Crystal; Symmetry; Case; Functional; Volume [Å³ per atom]
PdIr₂S₄; #14; -; r²SCAN+rVV10; 17
NiPd₃Cu₂; #65; -; DFT-PBEsol; 13
Mn₃PtSi₄; #146; -; DFT (r2SCAN); 13
Bi₄O₂(SO₄)S₃; #1; -; r²SCAN+rVV10; 18
NiNbF₈; #18; -; r²SCAN+U+rVV10; 12
InAlNbSe₅; #1; -; r²SCAN+rVV10; 25
Tl₂GeS₃; #36; -; DFT (r2SCAN); 30
ScMgNi5; P1; -; DFT (r2SCAN); 13
W5AuBi; Pmm2; no spin; DFT (r2SCAN); 19
ZrTaN₃; #62; -; DFT (r2SCAN); 12
V5B6; Cmmm; -; DFT (r2SCAN); 9
TaW₂N₅; #29; -; DFT (r2SCAN); 11
V₆ZnSn; #141; -; DFT (r2SCAN); 15
Ta₃Te; #129; -; DFT (r2SCAN); 21
Na₂TcPb; #160; -; DFT (r2SCAN); 25
RbN; #141; -; DFT (r2SCAN); 36